PBEsol on rescaled r²SCAN geometries gives a free-standing wire, 0.46 nm across and running along [2-1-10], of VSi2 (vanadium disilicide) [P6222] (wire stoichiometry V2Si4, 6 atoms in the 1D unit cell) (remark: not checked against measurements) an energy ΔE above the bulk crystalline phase (T = 0 K) of 1.522 eV atom⁻¹ and a surface excess energy based on nominal area at 0 K of 2.25 J/m2.

r2SCAN gives a free-standing 4.05 nm thick (110) film of Cu [Fm-3m] (32 atomic layers) (remark: not checked against measurements) an energy ΔE above the bulk crystalline phase (T = 0 K) of 0.063 eV atom⁻¹ and a surface excess energy based on nominal area at 0 K of 1.79 J/m2.

RPBE on rescaled r²SCAN geometries gives a freestanding 0.43 nm (110) film of Al3Sc (scandium trialuminide) [Pm-3m] (3-atomic-layer slab with two Al-terminated surfaces) (remark: not checked against measurements) a formation energy per atom relative to the bulk compound at 0 K (chemical potential of excess atoms taken from aluminum metal) of 0.578 eV atom⁻¹ and a nominal-area surface energy γ (0 K, excess atoms at the chemical potential of bulk Al metal) of 1.15 J/m2.

r2SCAN gives a free-standing 1.07 nm thick (0001) film of Ru [P63/mmc] (5 atomic layers) (remark: not checked against measurements) an energy ΔE above the bulk crystalline phase (T = 0 K) of 0.452 eV atom⁻¹ and a surface excess energy based on nominal area at 0 K of 2.85 J/m2.

PBEsol gives a free-standing 1.73 nm thick (100) film of Co [Fm-3m] (10 atomic layers) (remark: not checked against measurements) an energy ΔE above the bulk crystalline phase (T = 0 K) of 0.220 eV atom⁻¹ and a surface excess energy based on nominal area at 0 K of 2.94 J/m2.

RPBE on rescaled r²SCAN geometries predicts that a free-standing 2.31 nm thick (100) film of Ir [Fm-3m] (12 atomic layers) (remark: not checked against measurements) has an energy ΔE above the bulk crystalline phase (T = 0 K) of 0.206 eV atom⁻¹ and a surface excess energy based on nominal area at 0 K of 2.62 J/m2.

RPBE on rescaled r²SCAN geometries predicts that a free-standing wire, 0.47 nm across and running along [001], of NiSi (nickel monosilicide) [Pnma] (wire stoichiometry Ni4Si4, 8 atoms in the 1D unit cell) (remark: not checked against measurements) has an energy ΔE above the bulk crystalline phase (T = 0 K) of 1.124 eV atom⁻¹ and a surface excess energy based on nominal area at 0 K of 1.71 J/m2.

r2SCAN gives a free-standing wire, 0.8 nm across and running along [110], of RhAl (rhodium aluminide) [Pm-3m] (wire stoichiometry Al8Rh8, 16 atoms in the 1D unit cell) (remark: not checked against measurements) an energy ΔE above the bulk crystalline phase (T = 0 K) of 1.075 eV atom⁻¹ and a surface excess energy based on nominal area at 0 K of 2.61 J/m2.